Computed values

## Hg<sub>7</sub>SnP<sub>4</sub>Br<sub>6</sub> [P2<sub>1</sub>3, no. 198], neutral vacant mercury site (Va<sub>Hg</sub>), Hg-rich conditions
r²SCAN+rVV10 results
formation energy: 1.6 eV